BaPdCm2O5 in P4/mbm, tetragonal
functional: r2SCAN meta-GGA
net magnetisation: 0.00 μB per formula unit

NaCmBr4 in P-1, triclinic
functional: r2SCAN+rVV10
net magnetisation: 0.00 μB per formula unit

LaCm3O4Br4 in Amm2, orthorhombic
functional: r2SCAN+rVV10
net magnetisation: 0.00 μB per formula unit

CmCH in C2/m, monoclinic
functional: r2SCAN meta-GGA
net magnetisation: 0.00 μB per formula unit

Rb3Cm(PO4)2 in P-3m1
functional: r2SCAN meta-GGA
net magnetisation: 0.00 μB per formula unit

LuCm3V4O16 in C222
functional: r2SCAN meta-GGA
net magnetisation: 7 μB per formula unit
magnetization: 0.25 T

UCmO4 in R-3m, rhombohedral
functional: r2SCAN+U
net magnetisation: 0.00 μB per formula unit

GaCmTeO6 in P-31c, trigonal
functional: r2SCAN meta-GGA
net magnetisation: 0.00 μB per formula unit

Fr2NaCmF6 in Fm-3m, cubic
functional: r2SCAN meta-GGA
net magnetisation: 7 μB per formula unit
magnetization: 0.41 T

Cm(CO3)F in P-62m
functional: r2SCAN meta-GGA
net magnetisation: 0.00 μB per formula unit

Cm2O2(SO4) in C2/c, monoclinic
functional: r2SCAN meta-GGA
net magnetisation: 0.00 μB per formula unit

RbMnCmWO6 in P21
functional: r2SCAN+U
net magnetisation: 2 μB per formula unit
magnetization: 0.16 T

Cm2OS2 in P21/c
functional: r2SCAN meta-GGA
net magnetisation: 0.00 μB per formula unit

KSrFeCmO6 in F-43m, cubic
functional: r2SCAN+U
net magnetisation: 9 μB per formula unit
magnetization: 0.79 T
electron spin polarisation at εF: 100 %

Rb2CmTe3O12 in C2/m, monoclinic
functional: r2SCAN meta-GGA
net magnetisation: 0.00 μB per formula unit

GdCmS3 in Pnma, orthorhombic
functional: r2SCAN meta-GGA
net magnetisation: 0.00 μB per formula unit

CmTaO4 in P2/c, monoclinic
functional: r2SCAN meta-GGA
net magnetisation: 0.00 μB per formula unit

LaCmPo6 in Amm2
functional: r2SCAN+rVV10
net magnetisation: 0.00 μB per formula unit

ZnCm2TiO6 in P21/c, monoclinic
functional: r2SCAN meta-GGA
net magnetisation: 0.00 μB per formula unit

LiCmO2 in P21/c, monoclinic
functional: r2SCAN meta-GGA
net magnetisation: 0.00 μB per formula unit

Na3CmCl6 in R3, rhombohedral
functional: r2SCAN+rVV10
net magnetisation: 7 μB per formula unit
magnetization: 0.31 T

RaCuCmO2(BO3) in P4bm, tetragonal
functional: r2SCAN meta-GGA
net magnetisation: 0.00 μB per formula unit

RaCuCmSe3 in Cmcm, orthorhombic
functional: r2SCAN+rVV10
net magnetisation: 0.00 μB per formula unit

Cs2CmF6 in P-3m1
functional: r2SCAN meta-GGA
net magnetisation: 6 μB per formula unit
magnetization: 0.38 T